Formula, Symmetry, System, Method, Remark, Result
UNi3Pt2, Imm2, -, DFT-PBEsol, -, E_form -0.36 eV/atom
Sn₂InAu₄Pd, "Pm, #6", "Sb_Sn defect (next to 6 Au, 2 In and 2 Pd), site fraction 1/8", DFT-PBEsol, "doubtful: the cells may differ in a second way, such as a distortion that only some of them made, so their differences needn't come from the stated change", average distance from the dopant site to its 10 nearest neighbors 3.006 angstrom
AuBaO₂(112̄0) slab, "P6₃/mmc, #194", t_film = 6.3 Å, DFT-HSE06, "doubtful: a missing or small moment may come from starting with too little spin, or none", density of states within about 0.2 eV of the Fermi energy 0.822 states/eV per atom
Zn₂Sn₃CdO₆, "Pm, #6", -, GW (G₀W₀@PBEsol), -, calculated largest eigenvalue gap in the neighborhood of the Fermi level 0.982 eV; calculated energy of the lowest unoccupied state relative to the highest occupied state 0.982 eV
ScSbSe₂Te, "P1, #1", "As_Te defect (next to 2 Sb and 1 Sc), site fraction 1/6", DFT (LDA), doubtful: it includes the strain energy of another functional's geometry, substitutional energy 0.83 eV
Ca₇Ba₂Se₃Te₆, "Cm, #8", -, PET-MAD-S 1.6 (machine-learned potential), -, Voigt–Reuss–Hill shear modulus 24.56 GPa; E_VRH 61.41 GPa; highest Γ-point phonon frequency of the simulation cell 231.8 1/cm; formation energy referenced to the P3̄m1 phases of Ca₃SeTe₂ and Ba₃SeTe₂ 33.26 meV per atom; Poisson's ratio (Voigt–Reuss–Hill average) 0.250; longitudinal wave speed c_L in a polycrystal 4.096 km s⁻¹
TiTa₄C₅(001) slab, "Immm, #71", t_film = 7.8 Å, DFT-r2SCAN, -, calculated band gap 0.00 eV
Zr₃HfS₆Se₂, "P2/m, #10", -, DFT (LDA), doubtful: it includes the strain energy of another functional's geometry, E_form -1.60 eV/atom
AuPdPt₂Ba₆, "R3, #146", "Cu_Pt defect (site 1 of 2), site fraction 1/6", MACE-MPA-0 (machine-learned potential), -, substitutional energy 1.75 eV
Ag₅IrCa₆, "C2/m, #12", "Cd_Ag defect (next to 8 Ca), site fraction 1/15", DFT-r2SCAN, -, density of states within about 0.4 eV of the Fermi energy 0.574 states/eV per atom
Hg₄Cd₂Se₃Te₃, "Cm, #8", "Li_Hg defect (next to 2 Se and 2 Te), site fraction 1/12", SevenNet-0 (machine-learned potential), -, substitutional energy -1.34 eV
Zn3Se2Te, F222, -, DFT (LDA), -, calculated band gap 0.87 eV
Ti₄La₃CaO₁₂, "Pm, #6", "V_O (q = 0) defect (site 1 of 8), supercell size: 40 atoms", DFT-r2SCAN, -, mean radial shift ⟨Δr⟩ of the defect's first neighbours (negative if inward) -0.002 angstrom; largest atomic shift in the host crystal 0.092 angstrom
Tl₅LaTe₄, "C2/m, #12", -, DFT-HSE06, -, calculated band gap 1.31 eV
La₂MgSiO₆(100) slab, "I4/m, #87", t_film = 8.0 Å, DFT-PBEsol, -, E_surf 1.19 J/m^2
Rh₇Sc₄Ge₆, "Im3̄m, #229", -, DFT-PBEsol, -, density of states within about 0.4 eV of the Fermi energy 0.440 states/eV per atom
Zn₂Mg₂Se₃Te(010) slab, "Cm, #8", t_film = 8.3 Å, DFT-r2SCAN, -, electron affinity 3.29 eV
Ni₂PdCo₂(110) slab, "I4/mmm, #139", t_film = 3.6 Å, DFT-PBEsol, -, WF 4.98 eV
silver metagermanate(100) slab, "Cmc2₁, #36", t_film = 9.7 Å, DFT-HSE06, -, ionisation energy 6.57 eV
CaMg2PAs, P3m1, -, r2SCAN+D4, -, calculated largest eigenvalue gap in the neighborhood of the Fermi level 1.726 eV; calculated energy of the lowest unoccupied state relative to the highest occupied state 1.726 eV
zircon-type LuVO4, I41/amd, "Na substituting for V, 1 in 6", DFT-HSE06, -, substitutional energy 13.59 eV
Y2MnSe4, Fd-3m, "neutral Se interstitial, 28-atom cell", DFT-r2SCAN, -, net magnetic moment of the simulation cell (spin only) 20 Bohr magnetons; highest spin moment of any atom 4.504 Bohr magnetons
Pt₇ZrSi₂(100) slab, "I4/mmm, #139", t_film = 4.0 Å, r2SCAN+rVV10, -, density of states within about 0.2 eV of the Fermi energy 0.612 states/eV per atom
Al₅Ru, "I4/mcm, #140", "V_Al (q = 0) defect (2-fold site), supercell size: 24 atoms", MS-B86bl, -, density of states within about 0.4 eV of the Fermi energy 0.496 states/eV per atom